At the PBEsol level, Cr$_\text{i}$ migration in 4H-SiC (path: the lowest for long-range travel within one plane, charge 0) (remark: a change of spin could lower the barrier; not checked against measurements) shows a migration barrier of 3.19 eV and a migration volume (positive if pressure raises the barrier) of 9.7 Å³. According to r2SCAN+rVV10, a surface Co atom (bonded to H and 7 Si; 0.5 Å below the adsorbate-free surface's top heavy atom) beside reacted SiH3(NMe2) (split into C2H8NSi (on Co and Si) and H (on Co and Si)) on bare CoSi2(111), ending in a Si-Co-Si trilayer (coverage 0.91 per nm²) (remark: other products may be lower) has a bond length Co-H of 1.60 Å, a shortest bond length Co-Si of 2.24 Å and a longest bond length Co-Si of 2.38 Å. At the r2SCAN level, layered hexagonal (held flat) GaN with La on 33.3% of the cation sites (clamped to the wurtzite phase's (0001) plane at +3% biaxial strain, one quasi-random Ga32La16N48 cell) (remark: not checked against measurements) shows an energy relative to the wurtzite film of 255.1 meV per formula unit. At the r2SCAN+rVV10 level, Pca2_1 HfO$_{2}$ with 12.5 cat.% Y filling consecutive cation layers one by one along the a axis and compensating V_O on 3.12% of O sites (stress-free, Hf28Y4O62 cell) shows an effective coordination number of Y of 6.3, a mean bond length of Y of 2.268 Å, an effective coordination number of Hf of 6.6, a mean bond length of Hf of 2.126 Å, an effective coordination number of O of 3.4 and a mean bond length of O of 2.136 Å. According to binary-encounter-Bethe (BEB) theory on Hartree-Fock orbitals with an ωB97M-V threshold, gaseous As(O)H (name: hydridooxoarsenic) (remark: not checked against measurements) has a total electron-impact ionization cross section at 100 eV of 5.19 Å², a total electron-impact ionization cross section at 200 eV of 4.14 Å², a total electron-impact ionization cross section at 500 eV of 2.43 Å² and a total electron-impact ionization cross section at 1000 eV of 1.47 Å². According to r2SCAN + Kubo-Greenwood on PBEsol geometries, randomly placed H atoms on N sites in W2N (space group I41/amd) (12.0 per 100 lattice sites, or 36% of the N sites, atoms at rest, averaged over directions) (remark: not checked against measurements) has a residual resistivity of 82.4 μΩ cm and a residual resistivity per defect concentration of 6.9 μΩ cm per % of sites. According to HSE06 ΔSCF on r2SCAN+rVV10 geometries, a surface Zr atom (bonded to 7 O, and to Cl of the adsorbate; 1.4 Å below the adsorbate-free surface's top heavy atom) beside the adsorbed product of the step HfCl3* → HfCl2* + Cl* (earlier: HfCl4 dissociates at its bond to Cl) on pristine monoclinic ZrO$_{2}$($\bar{1}$11) (coverage 0.75 per nm²) (remark: its lab check passed, but had no case like this; the product may have lower forms; less sure for a transition metal in a compound) has a core-level Zr 3d5/2 binding-energy shift (relative to the substrate's own line) of -0.02 eV. At the HSE06 on r2SCAN geometries level, a Zn atom (neighbours O at 1.88, 1.91, 2.08 and 2.39 Å; nearest metal Zn at 3.08 Å; 2.67 Å from the defect) at interstitial H (charge +1; as a hydroxyl; nearest metals Zn at 2.6 Å, Ga at 2.6 Å, Zn at 2.7 Å, In at 2.8 Å and In at 3.2 Å) in amorphous phase of InGaZnO$_{4}$ (3 K/ps quench) (remark: such values missed their lab check; a learned potential made the glass; includes a lasting rearrangement of the glass; the sign means little, as η is near 1) shows a quadrupole coupling C_Q of ⁶⁷Zn of 44.2 MHz and a field-gradient asymmetry η of 0.93. At the spin-polarized r2SCAN+rVV10 on geometries relaxed without spin level, a P4mm PbTiO$_{3}$(001) slab between two SrO-terminated SrRuO$_{3}$(001) electrodes held at the same potential (17 cation planes thick, ending in TiO2, at -2% biaxial strain, cubic perovskite SrRuO3 strained to fit the film, abrupt single-domain model) (remark: the same calculation in r2SCAN+rVV10 missed its lab check; sensitive to spin; carriers spilled into the film in r2SCAN+rVV10, so barriers and fields reflect a pinned band edge, not the interface; includes any change in the interface's bonding) shows a change in the electron barrier on polarization switching (pointing away from the electrode minus toward it) of 1.96 eV. According to optB88-vdW//rev-vdW-DF2, NH$_{2}$ adsorbed on the Ru(10$\bar{1}$1) surface (remark: the same calculation in rev-vdW-DF2 missed its lab check) has a formation energy (against NH3(g) and H2(g)) of -1.02 eV. According to ωB97M-V//ωB97X-D3(BJ), gaseous Ga(NEt2)2 (name: bis(diethylamido)gallium) (remark: not checked against measurements) has a vertical ionization energy of 6.80 eV, an adiabatic ionization energy of 5.58 eV, a vertical electron affinity of 0.97 eV, an adiabatic electron affinity of 1.65 eV and an anion vertical detachment energy of 2.00 eV. At the r2SCAN-D4//ωB97X-D3(BJ) level, the gas-phase dissociation 2-C4F8 → CF3CFCFCF2 + F (parent molecule: (E)-octafluoro-2-butene) (remark: not checked against measurements) shows a bond dissociation energy at 0 K of 4.63 eV.